Task: estimate the LAK on r2SCAN geometries result for an O atom (bonded to 2 In and 1 Ga; 3.22 Å from the defect) at interstitial H (charge +1; as a hydroxyl; nearest metals Ga at 2.4 Å, In at 2.5 Å, Ga at 2.5 Å, In at 2.6 Å and In at 3.3 Å) in amorphous In-Ga oxide (In:Ga = 3:1) (remark: such values missed their lab check; a learned potential made the glass; the sign means little, as η is near 1).
Answer: electric quadrupole coupling constant C_Q of the O-17 nucleus -3.69 MHz

Q: What does BEEF-vdW on rev-vdW-DF2 geometries give for an ordered monolayer of the thiol C18H38S (R-SH → RS* + H*, R = octadecyl, H* on a surface anion) on bare rutile TiO2(110) (molecules packed at 5.23 per nm², 2 to a cell) (remark: this kind of calculation missed its lab check; sensitive to the slab's thickness; such changes were mostly too negative; not every molecule is bonded to the surface; protons moved, so the layer isn't quite the equation's product)?
A: The coating-induced work function change Δφ from the vacuum level shift under flat-band conditions is -0.85 eV.

Q: What does scalar-relativistic r2SCAN give for a single gas-phase pair of neutral B and Sb atoms (most stable electronic state found within the spin-unrestricted approach)?
A: The expectation value of S² at a separation of 0.4 Å is 0.00, the expectation value of S² at a separation of 0.45 Å is 0.00, the expectation value of S² at a separation of 0.5 Å is 0.00, the expectation value of S² at a separation of 0.6 Å is 0.00, the expectation value of S² at a separation of 0.7 Å is 0.00 and the expectation value of S² at a separation of 0.8 Å is 0.00.

Task: estimate the r2SCAN+rVV10 result for ZnMe2 adsorbed on bare W(110) (coverage 0.88 per nm², reacted: split into ZnCH3 (on W) and CH3 (on W), 1 Zn-C bond opened) (remark: this method missed its lab check; other products may be lower).
Answer: reactive adsorption energy from the gas (negative if exothermic) -2.76 eV

Task: estimate the LAK on r2SCAN geometries result for an O atom (bonded to 3 In and 1 Zn; 3.05 Å from the defect) at an O vacancy holding one H (charge +1; as H on metal; the missing O was bonded to 2 In, 1 Ga and 1 Zn; nearest metals In at 2.1 Å, Zn at 2.2 Å, In at 2.2 Å, Ga at 2.4 Å and In at 3.6 Å) in amorphous 10:1:1 indium-gallium-zinc oxide (remark: such values missed their lab check; a learned potential made the glass).
Answer: electric quadrupole coupling constant C_Q of the O-17 nucleus -1.67 MHz

Q: What does r2SCAN+rVV10 with PBEsol's Born charges and ε∞ give for Be-substituted rocksalt MgO (6 Be_Mg per 16-f.u. cell) (single stress-free SQS, space group P1, pseudocubic axes a ≤ b ≤ c, single-domain response at 0 K and constant strain) (remark: this method missed its lab check; the rock-salt cell is probably only metastable; the rock-salt cell is far from its ideal form; r2SCAN+rVV10 misses the rise in permittivity seen in real (Be,Mg)O films)?
A: The average static dielectric constant is 9.40, the ε_s along a is 7.68, the static relative permittivity along the b axis is 11.0 and the static relative permittivity along the c axis is 9.50.

Q: What does ωB97M(2) with measured sublimation enthalpies give for the net deposition reaction RuF5 (g) + 5⁄3 NH3 (g) -> Ru (s) + 5⁄6 N2 (g) + 5 HF (g) (remark: the same calculation in ωB97M-V missed its lab check)?
A: The ΔH_rxn(298 K) is -4.70 eV.

Q: What does HSE06 on r2SCAN+rVV10 geometries give for non-polar orthorhombic (Pbcn) Hf0.5Zr0.5O2 with Ga on 12.5% of the cation sites and Nb on 12.5% of the cation sites (stress-free, one quasi-random Hf12Zr12Ga4Nb4O64 cell) (remark: not checked against measurements)?
A: The energy referenced to the polar Pca21 structure is -31.1 meV per formula unit.